{"formula": "orthorhombic Zn2HfO4", "sg": "Imma", "case": "neutral missing Zn atom (4-fold site), 28-atom supercell", "xc": "mBJ", "remark": "doubtful", "net spin moment of the cell [μB]": 2}
{"formula": "trigonal Cs2SrMnBr6", "sg": "P-3m1", "case": "neutral missing Br atom, 30-atom supercell", "xc": "r²SCAN+rVV10", "remark": "doubtful: the run may have ended in a false, metastable or unconverged electronic or spin state", "net spin moment of the cell [μB]": 14.01, "largest spin moment on one atom [μB]": 4.457}